bare wurtzite ZnO(10-10) surface, C atom (in CH3; bonded to 3 H, and to Zn of the surface) of the adsorbed product of the step GaMe3 → GaMe2* + Me*, coverage 0.75 × 10¹⁴ cm⁻² by r2SCAN+rVV10 (remark: the product may have lower forms) => min. C-H bond distance 1.09 angstrom, longest C–H bond length 1.10 angstrom, C–Zn bond length to the surface 1.97 angstrom, height h above the top non-H atom of the adsorbate-free slab 2.0 angstrom
bare Si0.5Ge0.5(100), with buckled dimers (p(2×2)), C atom (bonded to 3 H and N; one of 6 alike) of intact adsorbed HfCp(NMe2)3, coverage 0.82 per nm² by r2SCAN+rVV10 (remark: one random arrangement of the alloy; partly dissociated, with a bond stretched by over 18%; at best metastable, as a reacted form is lower) => min. C-H bond distance 1.09 angstrom, longest C–H bond length 1.11 angstrom, d(C–N) 1.44 angstrom, height h above the top non-H atom of the adsorbate-free slab 1.2 angstrom